Computed values

* amorphous InGaZnO4, O atom (bonded to 2 In and 1 Ga; 3.01 Å from the defect) at interstitial H (charge -1; as H on metal; nearest metals In at 1.8 Å, Zn at 2.0 Å, Ga at 2.9 Å, Ga at 3.0 Å and Ga at 3.2 Å): LAK on r2SCAN geometries (remark: such values missed their lab check; a learned potential made the glass; usually not the lowest form at this charge; includes a lasting rearrangement of the glass) ¹⁷O quadrupolar coupling constant C_Q 5.18 MHz
* amorphous indium zinc oxide with an atomic In:Zn ratio of 5:1, O atom (bonded to 2 In and 2 Zn; 3.30 Å from the defect) at an O vacancy holding one H (charge +1; as H on metal; the missing O was bonded to 4 In and 1 Zn; nearest metals Zn at 1.9 Å, In at 2.4 Å, In at 2.6 Å, In at 2.8 Å and In at 2.8 Å): DFT (r2SCAN) (remark: such values missed their lab check; a learned potential made the glass) ¹⁷O quadrupolar coupling constant C_Q -2.09 MHz, η$_{Q}$ 0.51
* amorphous In-Ga-Zn oxide (In:Ga:Zn = 1:1:2), O atom (bonded to 1 In and 2 Ga; 3.28 Å from the defect) at interstitial H (charge -1; as H on metal; nearest metals Ga at 1.6 Å, Zn at 2.1 Å, Zn at 3.0 Å, In at 3.2 Å and Zn at 3.3 Å): LAK on r2SCAN geometries (remark: such values missed their lab check; a learned potential made the glass; usually not the lowest form at this charge; includes a lasting rearrangement of the glass) ¹⁷O quadrupolar coupling constant C_Q 4.83 MHz
* amorphous mixed oxide of indium, gallium and zinc in the atomic proportions 2:3:1, O atom (bonded to 2 In and 2 Ga at 1.89 to 2.40 Å), defect-free, melt-quenched sample 1: r2SCAN with semicore states (remark: such values missed their lab check; a learned potential made the glass) ¹⁷O quadrupolar coupling constant C_Q -3.70 MHz